Calculated properties

At the MACE-MPA-0 (machine-learned potential) level, Co2AgAl3 in P4/mmm shows a bulk modulus of 151 GPa.
At the r2SCAN+D3(BJ) level, ZrTiS2Se2 in P2/m shows a bulk modulus of 38 GPa.
At the hybrid DFT (HSE06) level, Ca2SiGeO6 in Fm-3m shows a bulk modulus of 224 GPa.
According to MACE-MPA-0 (machine-learned potential), HfZrN2 in P-6m2 has a bulk modulus of 249 GPa.
According to PET-OMat-S (machine-learned potential), Na4Al2Sc2Te3Se5 in Cm has a bulk modulus of 37 GPa.
According to DFT (PBEsol), SrPtAl3 in Fmm2 has a bulk modulus of 81 GPa.
At the DFT (PBEsol) level, CuCoCl3I in P1 shows a bulk modulus of 7 GPa.
According to PET-OMat-S (machine-learned potential), Mn3CoSi in P213 has a bulk modulus of 167 GPa.
According to DFT (PBEsol), InSnBi in I4mm has a bulk modulus of 49 GPa.
At the EAM (force field) level, Fe4Ni3Pt3Cu2 in I4/mmm shows a bulk modulus of 175 GPa.
According to EAM (force field), Ta4FeCo in I422 has a bulk modulus of 156 GPa.
According to DFT (PBEsol), Y4SnSiS2 in I-4m2 has a bulk modulus of 77 GPa.